crystal & symmetry & case & functional & remark & result \\
\hline
rhombohedral perovskite AlLaO$_{3}$ & - & defect pair of strontium incorporated on the lanthanum sublattice and strontium incorporated on the lanthanum sublattice, in its lowest form at each charge & r2SCAN meta-GGA & rough, as the host's stress is far from linear; depends on the cell's size; not checked against measurements & algebraically smallest eigenvalue of P$_{ij}$, the elastic dipole tensor, in the 0 charge state (positive if the crystal expands) -5.5 eV; intermediate eigenvalue of the elastic dipole tensor in charge state 0 (positive for lattice expansion) 9.6 eV; largest eigenvalue of the defect force-dipole tensor at charge 0 (positive when the defect expands the lattice) 15.7 eV \\
diamond cubic Si & Fd-3m & Bi on Si's site next to interstitial Si, net spin 1 μB at charge 0 and 0 μB at charge -1 & r2SCAN meta-GGA & it has rearranged away from the named sites; such barriers missed their lab check, and real ones can be far lower & classical electron-capture energy barrier from the crossing of the configuration-coordinate curves, initial charge 0 0.08 eV; Marcus barrier for conduction-band electron capture by the 0 charge state 0.06 eV \\
gaseous BMeEt & - & name: ethyl(methyl)boron & G0W0@ωB97X-D3(BJ)//ωB97X-D3(BJ) & not checked against measurements & ionization energy of occupied level 7, counted from the highest, degenerate levels grouped 14.4 eV; ionization energy of occupied level 8, counted from the highest, degenerate levels grouped 14.6 eV; ionization energy of occupied level 9, counted from the highest, degenerate levels grouped 15.3 eV; ionization energy of occupied level 10, counted from the highest, degenerate levels grouped 15.5 eV; ionization energy of occupied level 11, counted from the highest, degenerate levels grouped 15.7 eV; ionization energy of occupied level 12, counted from the highest, degenerate levels grouped 20.6 eV \\
a-InGaO (In:Ga = 1:5) & - & O atom (bonded to 3 Ga; 2.96 Å from the defect) at an O vacancy with one H 4.1 Å away (charge +1; as H on metal; the missing O was bonded to 3 Ga; the metals nearest to the vacant site are Ga at 2.2 Å, Ga at 2.6 Å, Ga at 2.9 Å, Ga at 3.1 Å and Ga at 3.1 Å) & r2SCAN meta-GGA & such values missed their lab check; a learned potential made the glass & ¹⁷O C_Q 4.97 MHz; η$_{Q}$ 0.28 \\
cubic AlMo$_{3}$ & Pm$\bar{3}$n & Cr3Si-type structure, in shear on (001) along [110], other stresses relaxed & r2SCAN meta-GGA & - & stiffness of the softest long-wavelength acoustic mode at a shear strain of 28% 23.0 GPa \\
β-Ga$_{2}$O$_{3}$ & C2/m & defect pair of zinc incorporated on the gallium sublattice and zinc incorporated on the gallium sublattice, in its lowest form at each charge & r2SCAN meta-GGA & not checked against measurements & defect relaxation volume in charge state -1 at E$_{F}$ = E$_{VBM}$ 5.9 Å3; defect relaxation volume in charge state -1 at E$_{F}$ = E$_{CBM}$ -1.3 Å3 \\
cubic HfN & Fm$\bar{3}$m & interstitial gallium diffusion & RPBE on r2SCAN geometries & not checked against measurements; a lower path may be missing & migration barrier in all three dimensions 3.30 eV; highest saddle-point energy along the Ga diffusion path relative to bulk Ga 11.44 eV; activation energy for migration as a true interstitial, with no stop on a host atom's site 0.27 eV \\
wurtzite Al0.75Sc0.25N with O on 6.25% of the anion sites and compensating vacancies on 2.08% of the cation sites & - & (0001) film at -1% biaxial strain, one quasi-random Al35Sc12N45O3 cell, uniform polarization reversal through the layered hexagonal structure & r2SCAN+rVV10 & not checked against measurements & activation barrier for ferroelectric switching 352.1 meV per formula unit; energy of the polarization-reversed state with respect to the starting state, for a fixed dopant arrangement 10.9 meV per formula unit \\
Al2SbAs & P-4m2 & Ba on Al's site, an ordered alloy & HSE06 hybrid DFT & spin-orbit coupling matters here, and is left out; a charge may not be stable; not checked against measurements & donor level (0/1+) above E$_{v}$ 0.10 eV; donor level (0/1+) below E$_{c}$ 1.24 eV \\
CoCp(CO)2 adsorbed on a free monolayer of WS2 & - & coverage 0.72 per nm², intact & ωB97M-V//r2SCAN+rVV10 & not checked against measurements & ΔE$_{ads}$ (negative means binding) -0.61 eV \\
rock-salt PbSe & Fm-3m & Ga on Pb's site, in the growth that favours it most, with chemical potentials relative to the elements of -0.02 eV for Ga and 0 eV for Pb & r2SCAN+rVV10 with HSE06 band edges & not checked against measurements & defect formation energy ΔH$_{D}$,q (q = +1, E$_{F}$ = E$_{V}$) 0.51 eV; defect formation energy ΔH$_{D}$,q (q = 0, E$_{F}$ = E$_{V}$) 1.22 eV; defect formation energy ΔH$_{D}$,q (q = -1, E$_{F}$ = E$_{V}$) 1.38 eV; ΔH$_{f}$ (E$_{F}$ = E$_{VBM}$ + E$_{g}$/2) 0.87 eV \\
the aqueous equilibrium [La(SO4)(H2O)8]⁺ + SO4²⁻ ⇌ [La(SO4)2(H2O)7]⁻ + H2O & - & ligand, in any protonation state: sulfate & LC-ωPBE-D3(BJ)/SMD//B3LYP-D4 with no outer waters & the same calculation in ωB97M-V/SMD missed its lab check; the method's mean absolute error on like measurements is 10.4 log units & log K for binding at 25 °C 7.0 \\